Simulation summary

With vdW-DF2, we obtain for Be₃Zn₂Se₅ in R3m, No. 160 (remark: doubtful: it includes the strain energy of another functional's geometry) an E_f of -0.73 eV per atom. With optB86b-vdW, we obtain for CsKCd₂SPo₂ in Cm, No. 8 a calculated electronic band gap of 0.93 eV. With r2SCAN+rVV10, we obtain for Cu2Sb-type MnAlGe in P4/nmm (at 10 GPa) a magnetic moment per atom of 0.73 Bohr magnetons per atom. Measurements on MnAlGe (Cu2Sb type, P4/nmm) at ambient pressure find a saturation moment per atom of 0.567 μB. Calculations on InGeSbSe₄ in R3m, No. 160 (under +6.75% shear between [112̄0] and [0001]) with HSE06 yield a calculated smallest direct gap of 0.273 eV. With r2SCAN+SOC, we obtain for VTaCSe₂ in P3m1, No. 156 (+0.75% equibiaxial strain in (112̄0)) a mean density of states in a window of roughly ±0.2 eV centred on EF of 0.224 states/eV per atom. Calculations on Nb₃VSi₂C₂ in P3m1, No. 156 with PBEsol yield a lowest zone-center optical phonon frequency (negative if imaginary) of 114.6 cm^-1, a basal-plane resistivity due to electron-phonon scattering at 300 K of 23.27 μΩ-cm, a c-axis electron-phonon resistivity at 300 K of 20.88 μΩ-cm, an electron-phonon coupling strength λ of 0.413 and a mean free path of electrons at 300 K of 6.908 nm. Calculations on AgCuZnSiSe4 in I-4 with HSE06 yield an E_f of -0.51 eV per atom. Calculations on 3C-SiC in F-43m (+1.5% biaxial strain in the (110) plane, other dimensions held) with PBEsol yield an E(ε) − E(0) of 8.248 meV/atom and a mean in-plane stress σ∥ (positive = tensile) of 8.266 GPa. Calculations on IrNi₄ in I4/m, No. 87 with HSE06 yield a mean atomic volume of 11.9 Å^3/atom. Calculations on LaY2Cu in P4/mmm with HSE06 (remark: doubtful: it includes the strain energy of another functional's geometry) yield an E_f of -0.09 eV per atom. With MN15-L, we obtain for Cu₇P in Fm3̄m, No. 225 a mean density of states in a window of roughly ±0.2 eV centred on EF of 0.288 states/eV per atom. With TM, we obtain for BeMg₃Se₂Te₂ in Pmm2, No. 25 a conduction-band effective mass of 0.31 mₑ.